Relaxed structures from a DFT study of the gas-phase ligand exchange MoO(CH3)2Cl2 + Al(CH3)3 → MoO(CH3)3Cl + Al(CH3)2Cl

They can include metastable forms and fragments. Learned potentials proposed many of the starting structures.

A free molecule (2 C, 2 Cl, 6 H, 1 Mo and 1 O atoms, singlet), relaxed in ωB97X-D3(BJ):
12
pbc="F F F"
Mo -0.226 0.946 0.522
C 0.626 0.139 -1.288
H 1.586 -0.341 -1.047
H -0.025 -0.57 -1.808
H 0.814 1.01 -1.931
C -0.562 -1.183 0.593
H -1.298 -1.332 1.397
H 0.377 -1.684 0.871
H -0.946 -1.604 -0.341
Cl 1.459 2.458 0.291
Cl -0.126 0.707 2.782
O -1.678 1.455 -0.04

A free molecule (3 C, 1 Cl, 9 H, 1 Mo and 1 O atoms, singlet), relaxed in ωB97X-D3(BJ):
15
pbc="F F F"
Mo 0.784 0.084 0.393
C -0.391 -1.195 1.596
H 0.262 -1.218 2.492
H -1.375 -0.785 1.862
H -0.498 -2.213 1.204
C -1.018 -0.38 -0.753
H -0.908 -0.243 -1.836
H -1.425 -1.381 -0.562
H -1.755 0.359 -0.392
C 0.778 1.373 -1.28
H -0.081 2.056 -1.318
H 1.701 1.941 -1.049
H 0.901 0.864 -2.244
Cl 1.072 1.712 1.963
O 1.953 -0.974 -0.075

The products' complex (1 Al, 5 C, 2 Cl, 15 H, 1 Mo and 1 O atoms, singlet), relaxed in ωB97X-D3(BJ):
25
pbc="F F F"
Mo -0.684 0.927 -0.261
C -1.409 0.651 -2.222
H -1.883 1.519 -2.693
H -2.179 -0.1 -1.944
H -0.67 0.191 -2.887
C 0.373 2.308 -1.566
H 1.363 2.574 -1.177
H -0.261 3.211 -1.553
H 0.478 1.975 -2.605
Cl -2.691 1.844 0.283
Cl -1.347 -0.558 2.027
O 0.295 -0.484 -0.311
Al 0.219 -1.814 1.041
C -0.562 -3.418 0.263
H -1.479 -3.192 -0.306
H 0.139 -3.925 -0.423
H -0.838 -4.15 1.042
C 0.481 2.18 0.971
H 0.066 1.902 1.956
H 1.54 1.893 0.924
H 0.369 3.256 0.795
C 1.907 -1.713 2.007
H 1.867 -2.289 2.948
H 2.746 -2.117 1.415
H 2.159 -0.673 2.275

The products' complex (1 Al, 5 C, 2 Cl, 15 H, 1 Mo and 1 O atoms, singlet), relaxed in ωB97X-V:
25
pbc="F F F"
Mo -0.688 0.972 -0.266
C -1.402 0.633 -2.22
H -1.878 1.487 -2.721
H -2.173 -0.114 -1.928
H -0.659 0.157 -2.873
C 0.367 2.33 -1.596
H 1.353 2.627 -1.215
H -0.282 3.225 -1.607
H 0.476 1.974 -2.629
Cl -2.688 1.877 0.312
Cl -1.381 -0.621 2.118
O 0.268 -0.449 -0.237
Al 0.192 -1.834 1.099
C -0.556 -3.418 0.241
H -1.481 -3.19 -0.318
H 0.157 -3.876 -0.468
H -0.813 -4.194 0.984
C 0.502 2.22 0.944
H 0.106 1.899 1.928
H 1.57 1.968 0.876
H 0.354 3.299 0.802
C 1.897 -1.753 2.043
H 1.878 -2.366 2.962
H 2.729 -2.131 1.422
H 2.153 -0.723 2.349

The reactants' complex (1 Al, 5 C, 2 Cl, 15 H, 1 Mo and 1 O atoms, singlet), relaxed in ωB97X-D3(BJ):
25
pbc="F F F"
Mo -2.088 0.761 0.552
C -0.459 1.09 1.919
H -0.094 2.096 1.663
H 0.337 0.359 1.727
H -0.751 1.064 2.972
C -2.277 -0.752 2.062
H -2.175 -0.378 3.085
H -1.527 -1.529 1.862
H -3.285 -1.168 1.916
Cl -3.061 -0.771 -0.802
Cl -0.586 1.655 -0.982
O -3.143 1.87 1.128
Al 1.275 -0.12 -1.27
C 0.553 -1.637 -0.233
H -0.515 -1.855 -0.396
H 1.086 -2.529 -0.613
H 0.745 -1.606 0.851
C 2.708 0.948 -0.461
H 3.665 0.395 -0.484
H 2.877 1.896 -1.001
H 2.514 1.199 0.595
C 1.076 -0.223 -3.217
H 1.246 0.747 -3.715
H 0.074 -0.577 -3.512
H 1.804 -0.934 -3.648
